Simulation summary

| Compound | Symmetry | Method | Volume [Å³ per atom] |
|---|---|---|---|
| SnGe | F-43m, cubic | GGA-PBEsol | 28.6 |